rev-vdW-DF2 gives Lu₂OBrCl₅ (Cm, #8) (without spin polarization) a mass per unit volume of 4.29 g/cm3. r2SCAN gives GaZrF₇ (Cmme, #67) a ΔEf of -3.51 eV per atom. r2SCAN gives RbLu2F7 (I-4m2) a total magnetic moment per atom of 0.00 μB per atom. r2SCAN predicts that Li2BiInS4 (C2/c) has an average volume per atom of 20.3 Å³ per atom. r2SCAN predicts that YMgPd2 (Fm-3m) has a mass per unit volume of 7.14 g/cm3, a decomposition energy ΔEd (compound minus competing phases) of 28 meV per atom, a cohesive energy of 4.30 eV per atom and a DOS at the Fermi level of 0.48 per eV per atom. HSE06 predicts that CsNbO2F2 (Amm2) has a computed electronic band gap of 4.00 eV. r2SCAN+D4 predicts that YSeF (Cmcm) (remark: without LO-TO splitting) has a highest optical phonon frequency at Γ of 418 cm^-1. HSE06 predicts that PaO₂Br (Cmcm, #63) has a computed electronic band gap of 3.83 eV. HSE06 gives CuMnP₂S₆ (C2, #5) a computed electronic band gap of 1.04 eV. r2SCAN predicts that SrZn₂Al₂ (I4/mmm, #139) has a total magnetic moment per atom of 0.00 μB per atom. r2SCAN, of the electrons alone, at long wavelengths gives TlSnF₃ (P4/nmm, #129) an optical birefringence of 0.058 and a n of 1.919. r2SCAN, averaged at 300 K gives SbSeCl (Pnma, #62) a direction-averaged hole mass of 0.99 m0.